Calculated properties

* α-quartz SiO2(10-10) with 7.6 vicinal silanols per nm², etch step (*O)3Si(OH) + HF(g) → (*O)3SiF + H2O(g) (HF replacing OH), 1.31 nm² cell: transition-state theory on rev-vdW-DF2//r²SCAN+rVV10 (remark: r2SCAN+rVV10 missed its lab check on barriers) log10(r/s⁻¹) for barrier crossing per vacant site from the gas at 1 Torr and 25 °C -7.2, log10(r/s⁻¹) for barrier crossing per vacant site from the gas at 1 Torr and 250 °C -3.2, log10(r/s⁻¹) for barrier crossing per vacant site from the gas at 1 Torr and 600 °C -1.0, log base 10 of the per-second reaction rate constant of the adsorbed species at 25 °C -6.8, log base 10 of the per-second reaction rate constant of the adsorbed species at 250 °C 1.4, log base 10 of the per-second reaction rate constant of the adsorbed species at 600 °C 5.8
* Cl⁻ production by DEA to gas-phase HfCl3(O2CH) with HfCl2(O2CH) as the neutral fragment: B2GP-PLYP-D3(BJ)//ωB97X-D3(BJ) (remark: not checked against measurements) thermodynamic threshold energy at 0 K 1.73 eV